DFT results

Task: estimate the HSE06 result for monoclinic LaBiO$_{3}$ in P2$_{1}$/c.
Answer: theoretical band gap 2.8 eV

Task: estimate the HLE17 result for monoclinic Rb$_{2}$CaBr$_{4}$ in C2/m (remark: doubtful).
Answer: m$_{h}$* (harmonic average over directions) 3.134 m₀

Q: What does HSE06 give for V$_{Ir}^{0}$ in rhombohedral La$_{8}$Ir$_{3}$PdAu$_{4}$ in R-3m (relative to the pure elements, supercell of 32 atoms) (remark: doubtful: it includes the strain energy of another functional's geometry)?
A: The defect formation energy is 1.7 eV.

Q: What does AM05 give for Vac$_{Zn}^{0}$ in hexagonal V$_{4}$ZnC$_{2}$S in P-6m2 (relative to the pure elements, supercell of 32 atoms) (remark: doubtful: it includes the strain energy of another functional's geometry)?
A: The defect formation energy is 2.4 eV.